Calculated properties

r2SCAN + T-matrix and Boltzmann transport predicts that a nitrogen interstitial defect (N$_{i}$) in zinc-blende BP in F-43m (defect charge +1, concentration 1e20 cm⁻³, carrier-phonon scattering not included) (remark: this method missed its lab check on dopants that give free carriers) has a lattice thermal conductivity at room temperature with defect scattering from force-constant changes only (defect mass neglected) of 206 W/(m K).
optB88-vdW//rev-vdW-DF2 predicts that the surface reaction CH₃CH₂C(O)CHCCHC_ads → CH₃CHC(O)CHCCHC_ads + H_ads on single-crystal Ru(0001) (remark: not checked against measurements) has a Δ$_{r}$E for separately adsorbed species of -0.16 eV.
LAK on r2SCAN geometries gives an In atom (bonded to 4 O and 1 H; to 6 O without the defect; 2.01 Å from the defect) at an O vacancy holding one H (charge +1; as H on metal; the missing O was bonded to 1 In and 2 Ga; nearest metals Ga at 2.1 Å, Ga at 2.5 Å, In at 3.1 Å, Ga at 3.2 Å and Ga at 3.6 Å) in amorphous oxide of In and Ga in the atomic ratio 2:1 (remark: such values missed their lab check, which had only other elements; a learned potential made the glass; the sign means little, as η is near 1) a ¹¹⁵In NMR quadrupolar coupling parameter C_Q of 265 MHz.
HSE06 on r2SCAN geometries gives an In atom (with a share of the trapped electrons; neighbours O at 2.11, 2.18, 2.20, 2.26 and 2.26 Å; nearest metal In at 2.87 Å; 1.86 Å from the defect) at an O vacancy (charge 0; the missing O was bonded to 3 In; nearest metals In at 1.7 Å, In at 1.9 Å, In at 2.3 Å, In at 3.1 Å and Ga at 3.3 Å) in amorphous indium gallium zinc oxide with an atomic ratio of In:Ga:Zn = 2:1:1 (remark: such values missed their lab check, which had only other elements; a learned potential made the glass) a ¹¹⁵In NMR quadrupolar coupling parameter C_Q of -185 MHz and an asymmetry η$_{Q}$ of the quadrupole coupling tensor of 0.52.
HSE06-D3(BJ)//r2SCAN+rVV10 gives a neutral S atom on Si's site in (2×1) phase of H-covered Si(001) (2.36 nm² simulation cell) (remark: r2SCAN+rVV10 missed its lab check) an energy of the atom in the third layer between the dimer rows relative to the ninth layer of 0.01 eV, a layer-9-to-layer-4 segregation energy, inter-row position, negative values favour segregation of 0.12 eV, a ΔE$_{seg}$ (L9 → L4, sub-dimer-row site), <0 favourable of -0.02 eV and an E$_{seg}$(9→6), negative = favourable of -0.03 eV.
r2SCAN with HSE06 band edges + a hydrogenic model with r2SCAN's band mass predicts that silicon on the gallium site (Si$_{Ga}$) in wurtzite GaN in P6$_{3}$mc (under the most favourable growth conditions for the dopant, Δμ_Si = -1.24 eV and Δμ_Ga = 0 eV relative to the elemental phases) (remark: not checked against measurements) has a formation energy in the 0 charge state with the Fermi level at the valence band maximum of 1.08 eV.
RPBE on r2SCAN geometries gives one impact of a neutral 25 eV Ar atom on single MoS$_{2}$ sheet (incident along the normal, on a line that passes 1.44 Å from S at the top and 1.89 Å from S at the top, slab at 0 K, at the moment of the greatest force on the projectile) (remark: not checked against measurements; one trajectory, not a mean) a system potential energy measured from that of the unperturbed target and the free projectile of 10.64 eV.
r2SCAN+rVV10 gives the reaction O-H* + HfCp2Cl2 → O-Hf(C5H5)2Cl* + HCl (HfCp2Cl2 = dichlorobis(cyclopentadienyl)hafnium) on β-Si$_{3}$N$_{4}$(0001) with 6.0 OH/nm² and 6.0 NH/nm² (1.50 nm² periodic slab model) (remark: the saddle may be that of another motion; the slab has a lower form) a d$_{TS}$(H–Cl) of the bond formed in the reaction of 1.29 Å, a d$_{TS}$(Hf–O) of the bond formed in the reaction of 2.05 Å, an O–H separation at the saddle point for the bond that breaks of 2.32 Å, a Hf–Cl separation at the saddle point for the bond that breaks of 3.85 Å, a lower bound on ν$_{imag}$ of the transition state of 231 cm⁻¹ and a ZPE correction to E$_{TS}$ (reference: separated reactants) of -0.08 eV.
r2SCAN+rVV10//rev-vdW-DF2 predicts that Ta(CH$_{3}$O)$_{3}$(NH)* on the N-terminated ε-TaN(10-11) surface (remark: the same calculation in rev-vdW-DF2 missed its lab check) has an energy of formation from Ta(s), CH$_{4}$(g), H$_{2}$O(g), NH$_{3}$(g) and H$_{2}$(g) of -3.64 eV.
r2SCAN with semicore states predicts that a Zn atom (bonded to 4 O at 1.91 to 1.99 Å) in low-density a-InGaZnO$_{4}$ (ρ = 4.75 g/cm³) (no defects, quench #6) (remark: such values missed their lab check; a learned potential made the glass; the sign means little, as η is near 1) has a C_Q(⁶⁷Zn) of 20.3 MHz.
optB88-vdW//rev-vdW-DF2 gives the reaction Ir(Me-amd)(CO)2(g) → Ir(s) + CH3CHNCH3(g) + HCN(g) + 2 CO(g) + 1/2 H2(g) (Me-amd: N,N'-dimethylacetamidinate) (remark: this method missed its lab check, putting depositions too far uphill) a ZPE-uncorrected reaction energy (electronic energies only) of 3.03 eV, a ΔG$_{rxn}$ (200 °C, each gas at 1 bar) of 0.31 eV, a ΔG$_{rxn}$ (300 °C, each gas at 1 bar) of -0.18 eV and a ΔG$_{rxn}$ (400 °C, each gas at 1 bar) of -0.67 eV.
r2SCAN predicts that an O atom (bonded to 2 In and 2 Ga at 2.07 to 2.14 Å) in amorphous oxide of In and Ga in the atomic ratio 1:2 (no defects, quench #1) (remark: such values missed their lab check; a learned potential made the glass; the sign means little, as η is near 1) has a ¹⁷O C_Q of 1.72 MHz and an asymmetry η$_{Q}$ of the quadrupole coupling tensor of 0.98.